Calculated properties

formula & case & functional & remark & ω$_{harm}$ [cm-1] & harmonic wavenumber ν̃ of the deuterated analogue (D instead of H) [cm-1] \\
\hline
(101)-oriented alpha-cristobalite SiO$_{2}$ with 4.9 Q3 Si-OH surface sites per nm² & band of the O-H stretch of weakly hydrogen-bonded OH bonded to Si (one mode per cell) at the reacting site after the step O-H* + SiMe3(NC4H8) → O-SiMe2(NC4H8)* + CH4, simulation cell of 1.6 nm² & r²SCAN+rVV10 & such values missed their lab check in r2SCAN+rVV10; the product may have lower forms & 3709 & 2702 \\